First-principles data

[EAM (force field)] Co5 Cu1 Ti6 [Cmmm, orthorhombic], -2% biaxial strain in the (100) plane: energy relative to the unstrained cell = 9.032 meV/atom, mean in-plane stress, positive in tension = -5.356 GPa
[MACE-MPA-0 (machine-learned potential)] Er1 Na1 O2 [I41/amd, tetragonal]: lowest optical phonon at the zone centre (negative if imaginary) = 94.47 cm⁻¹